Simulation summary

Calculations on the reaction O-H* + O-Hf(OMe)3* → (O)2Hf(OMe)2* + MeOH (later ligand exchange; following O-H* + Hf(OMe)4 → O-Hf(OMe)3* + MeOH; the grafted Hf is bonded to one O and two OH of the surface) on amorphous SiO2 surface bearing 4.1 OH groups per nm² (lateral cell area of 1.45 nm²) with transition-state theory on HSE06-D3(BJ)//r2SCAN+rVV10 (remark: r2SCAN+rVV10 missed its lab check on barriers; one patch of a glass that a learned potential made; the products lie above the transition state) yield a log10 of the rate constant of crossing the barrier in s⁻¹ (100 °C) of 11.0, a log10 of the rate constant of crossing the barrier in s⁻¹ (200 °C) of 11.3, a log10 of the rate constant of crossing the barrier in s⁻¹ (300 °C) of 11.5 and a log10 of the rate constant of crossing the barrier in s⁻¹ (400 °C) of 11.6.

Calculations on the reaction SiH2* → SiH* + H* (decomposition of an adsorbed fragment; the group's H moves to a surface Si atom that is bonded to its site) bridging neighbouring atoms of two dimers in one row (Si and Si) on otherwise clean Si(001) 2×1 surface with one Ge atom in the nearest equivalent outermost-layer site not bonded to the site (lateral cell area of 2.36 nm²) with transition-state theory on RPBE//r2SCAN+rVV10 (remark: r2SCAN+rVV10 missed its lab check on barriers; the reference surface relaxed to a lower form) yield a log10 of the rate constant of crossing the barrier in s⁻¹ (400 °C) of 7.7, a log10 of the rate constant of crossing the barrier in s⁻¹ (600 °C) of 8.9, a log10 of the rate constant of crossing the barrier in s⁻¹ (800 °C) of 9.7 and a log10 of the rate constant of crossing the barrier in s⁻¹ (1000 °C) of 10.3.

With transition-state theory on RPBE//r2SCAN+rVV10, we obtain for the reaction H* + H* → H2(g) (recombinative desorption; both atoms leave one Si atom) with both atoms from the first of two neighbouring top atoms that aren't dimerised (SiH-H and GeH-H) on H-covered Si(001)-2×1 (2.36 nm² cell) (remark: r2SCAN+rVV10 missed its lab check on barriers) a log10 of the rate constant of crossing the barrier in s⁻¹ (400 °C) of 0.0, a log10 of the rate constant of crossing the barrier in s⁻¹ (600 °C) of 3.1, a log10 of the rate constant of crossing the barrier in s⁻¹ (800 °C) of 5.1 and a log10 of the rate constant of crossing the barrier in s⁻¹ (1000 °C) of 6.4.

Calculations on the reaction H* + H* → H2(g) (recombinative desorption) at neighbouring atoms of two dimers in one row (Si-H and Si-H) on otherwise bare Si0.75Ge0.25(001)-2×1 surface, biaxially strained by −1.0% to match the in-plane lattice of Si (lateral cell area of 2.36 nm²) with transition-state theory on HSE06-D3(BJ)//r2SCAN+rVV10 (remark: r2SCAN+rVV10 missed its lab check on barriers; one random arrangement of the alloy) yield a log10 of the rate constant of crossing the barrier in s⁻¹ (400 °C) of -0.4, a log10 of the rate constant of crossing the barrier in s⁻¹ (600 °C) of 2.8, a log10 of the rate constant of crossing the barrier in s⁻¹ (800 °C) of 4.8 and a log10 of the rate constant of crossing the barrier in s⁻¹ (1000 °C) of 6.1.

With transition-state theory on RPBE//r2SCAN+rVV10, we obtain for the etch step *MoF4 + *F → MoF5(g) (the Mo is an adatom, and takes F from the terrace) on Mo(110) with 0.9 F/nm² on the terrace (A = 1.12 nm² per surface cell) (remark: not checked against measurements; the products lie above the transition state) a log10 of the rate constant of crossing the barrier in s⁻¹ (25 °C) of -6.3, a log10 of the rate constant of crossing the barrier in s⁻¹ (250 °C) of 1.7 and a log10 of the rate constant of crossing the barrier in s⁻¹ (600 °C) of 5.9.

With transition-state theory on RPBE//r2SCAN+rVV10, we obtain for the etch step (*N)SiF3 + H2O(g) + H2O(g) → *NH + H2O(g) + SiF3(OH)(g) (H2O breaking the last Si-N back bond, with a second H2O as the proton's relay; once the site has reacted with 2 HF; the site also has a dative bond) on NH2/NH-terminated β-Si3N4(0001) (6.0 and 6.0 nm⁻², respectively) (A = 1.50 nm² per surface cell) (remark: r2SCAN+rVV10 missed its lab check on barriers; a higher saddle may lie on the way; other bonds change too; the reference surface relaxed to a lower form) a log10 of the rate constant of crossing the barrier in s⁻¹ (from the adsorbed state, 25 °C) of -10.5 and a log10 of the rate constant of crossing the barrier in s⁻¹ (from the adsorbed state, 250 °C) of -1.7.

Calculations on the reaction SnH3* → SnH* + H2(g) (elimination from an adsorbed fragment; the group's H leaves with one of its own H atoms) at the two atoms of one dimer (Ge-SnH3 and Ge-H) on otherwise H-covered Ge(001)-2×1 (2.56 nm² cell) with transition-state theory on RPBE//r2SCAN+rVV10 (remark: not checked against measurements; a higher saddle may lie on the way; a lower path may exist; the surface rearranged as it relaxed) yield a log10 of the rate constant of crossing the barrier in s⁻¹ (300 °C) of 2.3, a log10 of the rate constant of crossing the barrier in s⁻¹ (400 °C) of 3.9 and a log10 of the rate constant of crossing the barrier in s⁻¹ (500 °C) of 5.0.

With transition-state theory on ωB97M-V//r2SCAN+rVV10, we obtain for the reaction O-H* + MoO2Cl2 → O-MoO2Cl* + HCl (first ligand exchange) on hydroxylated rutile SnO2(110), with 4.7 terminal OH and 4.7 bridging OH per nm² (1.29 nm² cell) (remark: r2SCAN+rVV10 missed its lab check on barriers; sensitive to the slab's thickness) a log10 of the rate constant of crossing the barrier in s⁻¹ (from the adsorbed state, 400 °C) of 8.2.